Computed values

When body-centered cubic Nb(100)/rhombohedral CdCl$_{2}$(0001), lattice match 2 is calculated with r2SCAN+rVV10 (remark: this method failed a lab check: work of separation), the work per unit area to separate the interface into two free surfaces is 1.28 J m⁻².
When α-Al(110)/rhombohedral AlF$_{3}$(10$\bar{1}$4) is calculated with r2SCAN+rVV10 (remark: this method failed a lab check: work of separation), the work per unit area to separate the interface into two free surfaces is 0.589 J m⁻².
We ran r2SCAN+rVV10 on rhombohedral Ga$_{2}$O$_{3}$(01$\bar{1}$2)/orthorhombic Ba$_{2}$ZnBi$_{2}$(010) and found that its work per unit area to separate the interface into two free surfaces is 1.18 J m⁻², its minimum distance across the interface d$_{min}$ is 2.58 angstrom and its interface dipole (ID) is 1.44 eV.
We ran r2SCAN+rVV10 on W-terminated WC(0001) (tungsten carbide type) with a Ru(0001) overlayer and found that its reversible work per unit area to separate the interface into two free surfaces is 5.85 J m⁻², its work of adhesion (lesser of the work of separation and twice the metal surface energy) is 5.85 J m⁻², its angle of contact is 36.4 deg and its equilibrium interfacial distance d$_{0}$ is 2.26 angstrom.
We ran r2SCAN+rVV10 on low-temperature CrI$_{3}$(0001)/hexagonal Nd$_{2}$O$_{3}$(0001) and found that its work per unit area to separate the interface into two free surfaces is 0.359 J m⁻², its minimum distance across the interface d$_{min}$ is 3.75 angstrom and its interface dipole (ID) is -0.381 eV.
When P6/mmm YSi2(11-20) on I41/amd YPO4(100) is calculated with r2SCAN+rVV10 (remark: this method failed a lab check: work of separation), the work per unit area to separate the interface into two free surfaces is 0.539 J m⁻².
We ran r2SCAN+rVV10 on tetragonal Sr$_{3}$SiO$_{5}$(100)/cubic C(100) and found that its work per unit area to separate the interface into two free surfaces is 0.384 J m⁻², its minimum distance across the interface d$_{min}$ is 2.75 angstrom and its interface dipole (ID) is -1.46 eV.
When KBr(001) (rock salt type) with a NiAl(110) overlayer is calculated with r2SCAN+rVV10 (remark: this method failed a lab check: a work of adhesion's change between two substrates), the reversible work per unit area to separate the interface into two free surfaces is 0.280 J m⁻², the work of adhesion (lesser of the work of separation and twice the metal surface energy) is 0.277 J m⁻² and the angle of contact is 149 deg.
We ran r2SCAN+rVV10 on monoclinic TaTe$_{2}$(20$\bar{1}$)/rhombohedral La$_{4}$Ti$_{3}$O$_{12}$(01$\bar{1}$2) (remark: this method failed a lab check: work of separation) and found that its work per unit area to separate the interface into two free surfaces is 0.403 J m⁻².
We ran r2SCAN+rVV10 on tetragonal BaSrTi$_{2}$O$_{6}$(100) [perovskite (110)]/cubic SrF$_{2}$(110) and found that its work per unit area to separate the interface into two free surfaces is 0.767 J m⁻², its minimum distance across the interface d$_{min}$ is 2.39 angstrom and its interface dipole (ID) is 1.37 eV.
We ran r2SCAN+rVV10 on orthorhombic SrCO$_{3}$(001)/hexagonal InGaO$_{3}$(0001) and found that its work per unit area to separate the interface into two free surfaces is 0.899 J m⁻², its minimum distance across the interface d$_{min}$ is 1.96 angstrom and its interface dipole (ID) is -2.10 eV.
When cubic TiW(110) [bcc (110)]/orthorhombic ZnAs(010) is calculated with r2SCAN+rVV10 (remark: this method failed a lab check: work of separation), the work per unit area to separate the interface into two free surfaces is 2.67 J m⁻².
When hexagonal Cr$_{2}$AlC(0001)/tetragonal In$_{2}$S$_{3}$(001) is calculated with r2SCAN+rVV10 (remark: this method failed a lab check: work of separation), the work per unit area to separate the interface into two free surfaces is 2.77 J m⁻².
We ran r2SCAN+rVV10 on tetragonal CdSiAs$_{2}$(101)/cubic InP(110) and found that its work per unit area to separate the interface into two free surfaces is 0.769 J m⁻², its minimum distance across the interface d$_{min}$ is 2.41 angstrom and its interface dipole (ID) is -0.0151 eV.
When Sr-terminated SrZrO$_{3}$(101) (orthorhombic perovskite type) with a Ba(110) overlayer is calculated with r2SCAN+rVV10 (remark: this method failed a lab check: a work of adhesion's change between two substrates), the reversible work per unit area to separate the interface into two free surfaces is 0.900 J m⁻², the work of adhesion (lesser of the work of separation and twice the metal surface energy) is 0.798 J m⁻² and the angle of contact is 0 deg.
We ran r2SCAN+rVV10 on CsCl-type YbPd(110)/tetragonal HgCdTe$_{2}$(100) [zincblende (110)] (remark: this method failed a lab check: work of separation) and found that its work per unit area to separate the interface into two free surfaces is 1.65 J m⁻².
We ran r2SCAN+rVV10 on trigonal Ge$_{2}$Sb$_{2}$Te$_{5}$(0001)/hexagonal MoS$_{2}$(0001) and found that its work per unit area to separate the interface into two free surfaces is 0.286 J m⁻², its minimum distance across the interface d$_{min}$ is 3.55 angstrom and its interface dipole (ID) is -0.165 eV.
When face-centered cubic Ag(100)/defect chalcopyrite ZnIn$_{2}$Te$_{4}$(100) is calculated with r2SCAN+rVV10 (remark: this method failed a lab check: work of separation), the work per unit area to separate the interface into two free surfaces is 0.750 J m⁻².
We ran r2SCAN+rVV10 on cubic SrMg(110)/delafossite PtCoO$_{2}$(01$\bar{1}$2) and found that its work per unit area to separate the interface into two free surfaces is 2.49 J m⁻², its minimum distance across the interface d$_{min}$ is 2.28 angstrom and its work function difference (film minus the substrate) is -2.22 eV.
We ran r2SCAN+rVV10 on rutile-type RuO$_{2}$(100)/B1 MgO(100), lattice match 2 (remark: this method failed a lab check: work of separation) and found that its work per unit area to separate the interface into two free surfaces is 1.03 J m⁻².
When cubic LaH$_{2}$(111)/hexagonal Mo$_{2}$GaC(0001) is calculated with r2SCAN+rVV10, the work per unit area to separate the interface into two free surfaces is 2.70 J m⁻², the minimum distance across the interface d$_{min}$ is 1.84 angstrom and the work function difference (film minus the substrate) is -2.20 eV.
We ran r2SCAN+rVV10 on tetragonal Sn(100)/tetragonal Ti$_{5}$Te$_{4}$(100), lattice match 3 and found that its work per unit area to separate the interface into two free surfaces is 0.418 J m⁻², its minimum distance across the interface d$_{min}$ is 2.87 angstrom and its work function difference (film minus the substrate) is 0.342 eV.
We ran r2SCAN+rVV10 on rhombohedral FeBO$_{3}$(10$\bar{1}$4)/orthorhombic GeS(100) and found that its work per unit area to separate the interface into two free surfaces is 0.422 J m⁻², its minimum distance across the interface d$_{min}$ is 2.69 angstrom and its interface dipole (ID) is 0.857 eV.
When InSe(0001) (P6$_{3}$/mmc)/hexagonal InN(0001)A is calculated with r2SCAN+rVV10, the work per unit area to separate the interface into two free surfaces is 0.677 J m⁻² and the minimum distance across the interface d$_{min}$ is 1.82 angstrom.